DFT results

We ran r2SCAN, quasi-harmonic to first order on Mg2Fe(CN)6 (P-31m) and found that its mean linear thermal expansion at 300 K by r2SCAN is 9.2 10⁻⁶/K, its mean Grüneisen parameter at 300 K by r2SCAN is 0.90, its thermal pressure coefficient at 300 K by r2SCAN is 1.91 MPa/K, its thermal expansion along a at 300 K by r2SCAN is 20.9 10⁻⁶/K, its thermal expansion along b at 300 K by r2SCAN is 20.9 10⁻⁶/K and its thermal expansion along c at 300 K by r2SCAN is -14.1 10⁻⁶/K.